compound, case, method, remark, result
amorphous phase of In-Ga-Zn-O with 3:1:1 cation stoichiometry, "O atom (bonded to 2 In, 1 Ga and 1 Zn; 2.84 Å from the defect) at interstitial H (charge -1; as H on metal; nearest metals Zn at 1.6 Å, In at 2.0 Å, In at 2.7 Å, Ga at 3.1 Å and In at 3.4 Å)", r²SCAN, "not checked against measurements; a learned potential made the glass; usually not the lowest form at this charge; without the cell's charged background, about 0.2 eV higher per unit of positive charge; with the core hole its sign may differ", initial-state ΔBE(O 1s) vs. the O mean in the defect-free film 0.04 eV; initial-state chemical shift of the O 1s XPS binding energy from the same atom's defect-free value 0.10 eV
"aqueous conversion of [Co(C6H12NO4)(H2O)2]⁺ (distorted octahedral, quartet, ligand bound by 2 alcohol OH, 1 amine N and 1 carboxyl O, protonated at coordinated alcohol O ×2) to [Co(C6H12NO4)(H2O)]⁺ (trigonal bipyramidal, quartet, ligand bound by 2 alcohol OH, 1 amine N and 1 carboxyl O, protonated at coordinated alcohol O ×2)", "balanced by liquid water; ligand, in any protonation state: bicinate", LC-ωPBE-D3(BJ)/SMD//B3LYP-D4 with no outer waters, not checked against measurements, "standard Gibbs energy change (ΔG°, 25 °C) 4.1 kJ/mol"
theta-Al2O3, "complex of H at an interstitial site and Mg replacing Al, charge 0, C1 symmetry, local vibrational mode: the 2nd highest of 2, a bend or wag of H across its bond to O", r²SCAN, -, harmonic wavenumber shift Δν for ¹⁸O-for-¹⁶O substitution at one oxygen atom 0.99 Å from the defect's hydrogen -2.4 1/cm
adsorbate-free Ru(0001), "band of the rock of CH3 bonded to C (mixed with the twist of CH2 bonded to C and Zn; wag of CH2 bonded to C and Zn; the 4th highest in wavenumber of 4 such; 2 modes per cell) at the reacting site after the step ZnEt2 → ZnEt* + Et*, 1.0 nm² cell", r2SCAN+rVV10, such values missed their lab check in r2SCAN+rVV10; the product may have lower forms, ν̃_harm of the band's lowest-wavenumber component 904 1/cm; harmonic vibrational frequency of the band's highest mode 936 1/cm
amorphous SiO2 with 4.1 OH per nm², "band of the Si-O stretch of OH bonded to Si (mixed with the bend of OH bonded to Si; motion of the slab's own bonds; the higher in wavenumber of 2 such; one mode per cell) at the reacting site before the step O-H* + O-SiCl3* → (O)2SiCl2* + HCl (earlier: SiCl4 binds at O-H and loses Cl as HCl), 1.5 nm² cell", r2SCAN+rVV10, "one small patch, and a learned potential made the glass", "mean length of the bonds involved in the stretch 1.597 Å; interatomic force constant along the bond axis, from the Cartesian Hessian 31.9 eV/Å²; relative contribution of the named vibration to the band 40 %"
2×2 adatom structure of clean Si(111), "band of the symmetric Si-Cl stretch of Cl bonded to Si (mixed with the Si-Si stretch of SiH bonded to two Cl and Si; one mode per cell) at the reacting site after the step SiH2Cl2(g) → SiHCl2* + H* (at an adatom and the nearest rest atom (bare Si and bare Si)), 1.5 nm² cell", PBEsol, not checked against measurements; the product may have lower forms, surface-normal component of the infrared intensity per cell 16 km/mol
a Ga dangling bond (backed by three N) near the interface of SiO2 on the polar faces of GaN, "0.7 Å into the GaN from interface 1, the Ga face, (0001), of GaN against SiO2, total charge 0, reaction: Ga• + HCl → Ga-Cl + H", r²SCAN, "one path at one site in one model; the released atom ends up bonded, not free; an end point may not be fully relaxed; more than one step, with one saddle converged; the path dips below its start; not checked against measurements", forward barrier height 0.79 eV
wurtzite GaN, "complex of Fe replacing Ga and As replacing N, charge +1, spin 2, about C3v symmetry, nucleus: Ga with 4 N at 1.92 to 1.98 Å, 2.85 Å from the atom with the most spin, mean of 3 alike", HSE06, may be spin-contaminated, spin-up minus spin-down electron count in the atom's Voronoi cell 0.002 electrons; integrated s spin density inside the atomic PAW sphere 0.001 electrons; N_p↑ − N_p↓ in the atom's PAW sphere -0.001 electrons; d contribution to the site's PAW-sphere spin magnetisation 0.003 electrons
interstitial H atom near the interface of a GeO2 layer on Ge(001), "0.3 Å into the amorphous GeO2 from interface 2, bonded to 1 O at charge +1, bonded to 1 Ge at charge -1", HSE06, one site in one model; one charge is only metastable; its rebonding leaves an atom further out short of a bond; this method missed its lab check; includes rebonding, "energy level above the valence band of germanium for a vertical change of charge state from 0 to +1 0.02 eV; E_rel (q: 0 → +1, after the vertical transition) 1.56 eV; total mass-weighted displacement, +1/0 18.3 amu^½ Å"
ZB GaAs, "F at an interstitial site, charge +1, no free-carrier scattering, 1e20 defects/cm³", r2SCAN + T-matrix and Boltzmann transport, "this method missed its lab check on dopants that give free carriers; the defect's scattering is probably a little low; rough, as an atom is too loosely held to be harmonic; its structure depends on the supercell's size", phonon heat conductivity at a temperature of 200 K 32.4 W/m·K; phonon heat conductivity at a temperature of 400 K 19.1 W/m·K; phonon heat conductivity at a temperature of 600 K 13.5 W/m·K
solid Sr(C12H26O6)(hfac)2 (C12H26O6 has SMILES COCCOCCOCCOCCOCCOC), "molecular crystal, space group C2/c, 4 formula units per primitive cell, hypothetical packing copied from the Ba analogue", rev-vdW-DF2, -, average Sr-O bond distance 2.707 Å; minimum intermolecular H–H distance 2.05 Å; shortest F···H contact between neighbouring molecules 2.36 Å; shortest O···H contact between neighbouring molecules 2.45 Å
adsorbate-free Mo(110), "band of the in-plane vibration of H bonded to three Mo (mixed with the up-and-down vibration of H bonded to three Mo; the higher in wavenumber of 2 such; one mode per cell) at the reacting site after the step Et* → CH2=CH2* + H* (earlier: Et is adsorbed alone), 1.1 nm² cell", rev-vdW-DF2, such values missed their lab check in r2SCAN+rVV10; the product may have lower forms, harmonic frequency 828 1/cm
NiCl2(10-14) surface with one added formula unit of NiCl2, "reaction Ni* + DME(g) → Ni(DME)* (DME = 1,2-dimethoxyethane) at the added Ni atom (originally bonded to 4 Cl), 1.44 nm² cell", r2SCAN+rVV10, not checked against measurements, ΔE of ligand uptake -1.74 eV
C on O's site with added H near the interface of amorphous Al2O3 on β-Ga2O3(-201), 0.8 Å into the β-Ga2O3 from interface 1, HSE06, one site in one model; the passivant doesn't stay bonded at the defect; the defect moves or rebonds away from this site; this method missed its lab check, "a_iso (69Ga, atom with the most spin, q = +6) 1763.6 MHz"
wurtzite ZnO, "complex of S replacing O and N replacing O, charge +2, C1 symmetry, local vibrational mode: the 4th highest of 4, an asymmetric Zn-S-Zn stretch, in a phonon gap", r²SCAN, -, fraction of the mode's kinetic energy localized on the defect's S atom 0.39; mode KE fraction on one Zn (2.03 Å from defect N) 0.12; mode KE fraction on one Zn (2.02 Å from defect N) 0.07; mode KE fraction on one Zn (2.35 Å from defect S) 0.05; fraction of the mode's kinetic energy localized on the defect's N atom 0.04; mode KE fraction on one Zn (2.07 Å from defect N) 0.03
amorphous phase of In-Ga-Zn-O with 1:1:4 cation stoichiometry, "In atom (bonded to 6 O; 3.70 Å from the defect) at an O vacancy holding one H (charge +1; as H on metal; the missing O was bonded to 1 In and 3 Zn; nearest metals Zn at 1.8 Å, Zn at 1.8 Å, Zn at 2.0 Å, In at 2.4 Å and Ga at 3.6 Å)", r²SCAN, "such values missed their lab check, which had only other elements; a learned potential made the glass", ¹¹⁵In quadrupolar coupling constant C_Q 226 MHz; EFG tensor asymmetry 0.08
monoclinic Ga2O3, "Nb replacing Ga, on the Ga site with 6 O neighbours at a mean 2.00 Å, net spin 0 μB at charge +2 and 1 μB at charge +1", HISS, this method missed its lab check, (+2/+1) level relative to the valence band maximum 3.48 eV; (+2/+1) level's depth below the conduction band minimum 1.91 eV
otherwise H-covered 3C-SiC(001)-2×1, "reaction PH2* → PH* + H* (decomposition of an adsorbed fragment; the group's H moves to a surface Si atom that is bonded to its site) at the two atoms of one dimer (Si-PH2 and bare Si), 1.52 nm² cell", r2SCAN+rVV10, the reference surface relaxed to a lower form, "transition-state interatomic distance of the H–Si bond made in the reaction 1.82 Å; TS bond length of the P–H bond that is cleaved 1.74 Å; lower bound on ν‡ (imaginary mode, absolute value) 1371 1/cm"
the reaction H2* → 2 H* on Ir(211) precovered with 2.2 hfac per nm², "1.82 nm² cell, hfac: hexafluoroacetylacetonate", r2SCAN+rVV10//rev-vdW-DF2, the same calculation in rev-vdW-DF2 missed its lab check on clean surfaces' barriers; any barrier to entering the layer is left out; the saddle is mainly another motion than the bond's breaking, saddle-point energy with respect to the gaseous reactant -0.40 eV
SrTiO3-based perovskite alloy with 4 Nd on the Sr sublattice and 4 Al on the Ti sublattice per 8 formula units, "one quasi-random cell, stress-free, space group Cc, pseudocubic axes a ≤ b ≤ c", LDA, the same calculation in PBEsol on the r2SCAN+rVV10 structure missed its lab check, a-axis high-frequency permittivity ε_∞ 5.16; ion-clamped dielectric constant along b 5.29; c-axis electronic dielectric constant 5.29
baddeleyite (ZrO2), "complex of H at an interstitial site and Nb replacing Zr, charge +1, spin 1/2, about C1 symmetry, nucleus: Nb with 7 O at 2.05 to 2.21 Å and 1 H at 2.34 Å, part of the defect and with the most spin", DD-PBE0 on HSE06 geometries, "transition-metal guests' couplings missed their lab check; the orbital term is left out, and may be large", anisotropic hyperfine constant b of ⁹³Nb (A∥ = a + 2b) -101 MHz
amorphous In-Ga-Zn oxide (In:Ga:Zn = 4:1:1), "Ga atom (bonded to 4 O; 3.40 Å from the defect) at an O vacancy holding one H (charge -1; as H on metal; the missing O was bonded to 2 In, 1 Ga and 1 Zn; nearest metals In at 1.7 Å, Ga at 1.8 Å, Zn at 2.3 Å, In at 2.5 Å and Zn at 3.8 Å)", LAK on r2SCAN geometries, "such values missed their lab check; a learned potential made the glass; metals trap two of the electrons, and in HSE06 such forms are almost never as stable as charge +1", ⁷¹Ga quadrupolar coupling constant C_Q 19.1 MHz
SiH3SiHSiH3 adsorbed on Si-terminated PtSi(011) (axes b < a < c) precovered with 3.8 CH2CHCH2 per nm², 1.58 nm² cell, rev-vdW-DF2, -, q_ads (Bader) 0.01 e; change in work function due to adsorption 0.18 eV; highest harmonic vibrational frequency of the adsorbate 2185 1/cm
single Sc-for-Ti substitution 2.8 Å deep in the Si/Ti-terminated C54-TiSi2(131) slab, axes a < b < c, RPBE on rescaled rev-vdW-DF2 geometries, the same calculation in rev-vdW-DF2 missed its lab check on pure metals, "substitution energy E_sub (Sc on the Ti site, elemental solid reference states) 0.75 eV; segregation energy ΔE_seg referenced to a like site 4.6 Å beneath the surface (negative values favour this site) 0.00 eV"